DFT results

Calculations on the reaction GeH3(g) + H* → GeH4(g) (abstraction by a radical) at a surface Si atom on H-covered Si(001)-2×1 (2.36 nm² cell) with HSE06-D3(BJ)//r²SCAN+rVV10 with a CCSD(T) cluster correction (remark: not checked against measurements) yield an adsorption energy prior to reaction (negative values indicate binding) of -0.31 eV, an E_rxn (non-interacting reactants to non-interacting products) of -0.26 eV, a reaction energy from isolated reactants to adsorbed products (before desorption) of -0.45 eV and an energy change on desorption of the product molecule (adsorbed → gas) of 0.19 eV.
With rev-vdW-DF2//r²SCAN+rVV10, we obtain for the reaction SiCl2(g) + H* → SiHCl2* (insertion in a surface bond) at a surface Si atom on H-covered Si(001)-2×1, with one Ge atom just under the site (2.36 nm² cell) (remark: not checked against measurements) an adsorption energy prior to reaction, negative for binding of -0.56 eV and an energy of reaction, from isolated reactants to product of -1.72 eV.
Calculations on the reaction O-Hf(MeCp)2(OMe)* + O3 → O-Hf(MeCp)(OMe)(MeCpO3)* (oxidant's insertion; following O-H* + Hf(MeCp)2Me(OMe) → O-Hf(MeCp)2(OMe)* + CH4; the grafted Hf is bonded to one O of the surface) on SiO₂(101) surface (α-cristobalite) bearing 4.9 OH/nm² as single silanols (cell cross-section 1.63 nm² parallel to the surface) with r²SCAN+rVV10 (remark: not checked against measurements) yield an adsorption energy prior to reaction, negative for binding of -0.65 eV, an energy of reaction, from isolated reactants to product of -1.06 eV and an E(product, best site found) − E(separated reactants) of -1.47 eV.
With HSE06-D3(BJ)//r²SCAN+rVV10, we obtain for the etch step (*N)2SnF2 + H2O(g) → (*N)SnF2(OH) + *NH (H2O breaking the Sn-N back bond; once the site has reacted with 1 HF; Sn in place of the reacting Si atom; the site also has a dative bond to *NH2) on β-Si₃N₄(0001) with NH₂ and NH coverages of 6.0 and 6.0 nm⁻² (computational cell spanning 1.50 nm² in the surface plane) (remark: not checked against measurements) a pre-reaction adsorption energy (negative = favorable) of -0.60 eV and a ΔE_rxn from isolated reactants to product of -0.28 eV.
With HSE06-D3(BJ)//r²SCAN+rVV10, we obtain for the etch step (*Ge)2(*GeBr)GeBr + Br2(g) → (*Ge)2GeBr2 + *GeBr2 (Br2 breaking the Ge-Ge dimer bond) on Ge(100)-(2×1), with one Br on each dimer atom (1.28 nm² cell) (remark: not checked against measurements) a pre-reaction adsorption energy (negative = favorable) of -0.30 eV and a ΔE_rxn from isolated reactants to product of -0.55 eV.
Calculations on the reaction Si2H6(g) → SiH3* + SiH3* (dissociative adsorption; SiH3 goes to the Si atom and SiH3 to the C atom) at the two atoms of one dimer (bare Si and bare C) on otherwise H-covered Si(001)-2×1 (2.36 nm² cell) with RPBE//r²SCAN+rVV10 (remark: not checked against measurements) yield an adsorption energy prior to reaction, negative for binding of 0.31 eV and an energy of reaction, from isolated reactants to product of -1.64 eV.
With RPBE//r²SCAN+rVV10, we obtain for the etch step CH2F2(g) → CH2F (on 1 Hf and 1 O) + F (on 2 Hf) (CH2F2 breaking its C-F bond) on bare m-HfO₂(001) surface (simulation cell with a 1.06 nm² cross-section parallel to the surface) (remark: not checked against measurements; the surface is metastable, as it has a lower form) a pre-reaction adsorption energy, negative for a bound state of 0.01 eV and a reaction energy referenced to the separated reactants of -2.17 eV.